DFT results

transition-state theory on rev-vdW-DF2//r²SCAN+rVV10 (no better than guessing on published processes) run on pristine Ru(0001) compared to a-HfO₂ with a surface OH density of 6.7 per nm², initial uptake of bis(ethylcyclopentadienyl)ruthenium after the inhibitor acetic acid (100 Pa; a layer with a one-molecule gap in each cell wherever it stays), gas-phase precursor at a pressure of 10 Pa (remark: this method missed its lab check on sticking probabilities; first steps on ideal surfaces, not a film's selectivity; one patch of a glass that a learned potential made; this approach missed its lab check on selectivity; uptake on HfO2 is rough; uptake on Ru(0001) is rough) finished: log10[uptake rate on Ru(0001) / uptake rate on HfO₂] at 150 °C = 18.3, log10[uptake rate on Ru(0001) / uptake rate on HfO₂] at 250 °C = 14.6, log10[uptake rate on Ru(0001) / uptake rate on HfO₂] at 350 °C = 12.4